Simulation summary

the elementary step CHCHCCH* + * → C<sub>2</sub>H<sub>2</sub>* + CHC* on Ir(100) was studied in rev-vdW-DF2, where its C-C distance in the transition state (breaking bond) equals 1.99 Å, its magnitude of the transition state's imaginary frequency (rigid slab) equals 527 cm-1, its net Bader charge on the adsorbate in the transition state equals -0.66 e and its zero-point correction to the forward barrier equals -0.08 eV.
the elementary step CH<sub>3</sub>CH(C)NCHCNC(CH)CH<sub>2</sub>* + * → CH<sub>3</sub>CH(C)NCHCNCCH<sub>2</sub>* + CH* on Ni(111) was studied in rev-vdW-DF2, where its C-C distance in the transition state (breaking bond) equals 1.93 Å, its magnitude of the transition state's imaginary frequency (rigid slab) equals 337 cm-1, its net Bader charge on the adsorbate in the transition state equals -1.50 e and its zero-point correction to the forward barrier equals -0.04 eV.
CC(O)O(a) → CO<sub>2</sub>(a) + C(a) on Ru(10-15) precovered with 14.8 × 10¹⁴ O atoms/cm² (1.35 nm² of surface per periodic cell) was studied in rev-vdW-DF2 (remark: the layer rearranges into a higher form than its reference, and a lower one may exist; the search may have missed a lower arrangement of the layer), where its C-C distance in the transition state (breaking bond) equals 2.09 Å, its magnitude of the transition state's imaginary frequency (rigid slab) equals 458 cm-1, its net Bader charge on the adsorbate in the transition state equals -0.82 e and its zero-point correction to the forward barrier equals -0.06 eV.